{"formula": "α-W₂La₂O₉", "case": "Bi dopant on a W site (5-fold site), 1 in 4", "xc": "r²SCAN+D3(BJ)", "substitution energy [eV]": 8.0}
{"formula": "Ga₆Ti₁₀C", "sg": "P3̄1m", "case": "Zn dopant on a Ga site, 1 in 18", "xc": "HISS", "density of states within about 0.4 eV of the Fermi level [states/eV per atom]": 0.564}